InSb-IV (Cmcm) / BEEF-vdW / density of states within about 0.4 eV of the Fermi level 0.357 states/eV per atom
orthorhombic SrAg2Al5 (No. 71), Au_Ag defect, 1 of 8 replaced / r²SCAN / density of states within about 0.4 eV of the Fermi level 0.274 states/eV per atom
β-W-type Nb3In, Sc_Nb defect, 1 of 24 replaced / HSE / density of states within about 0.4 eV of the Fermi level 0.870 states/eV per atom
WMn2 (Fd-3m), Ti substituting for Mn, 1 in 16 / optB86b-vdW / density of states within about 0.4 eV of the Fermi level 1.356 states/eV per atom
tetragonal Rh3NiZn4 (No. 123), Ir_Rh defect (8-fold site), 1 of 12 replaced / BLYP (remark: doubtful) / density of states within about 0.4 eV of the Fermi level 0.596 states/eV per atom
Ag4AuSnBiSb (I212121) / r²SCAN+rVV10 / density of states within about 0.4 eV of the Fermi level 0.337 states/eV per atom
Ti2VO6 (C222), Pd substituting for V, 1 in 4 / r²SCAN / density of states within about 0.4 eV of the Fermi level 0.126 states/eV per atom / spin polarisation near the Fermi level 45.46 % / net spin moment of the cell 1 μB / largest spin moment on one atom 0.631 μB
monoclinic Ni2AuAgSn4 (No. 12), V_Sn^0 defect (next to 1 Ag, 2 Au and 3 Ni), 32-atom supercell / r²SCAN+rVV10 / density of states within about 0.4 eV of the Fermi level 0.479 states/eV per atom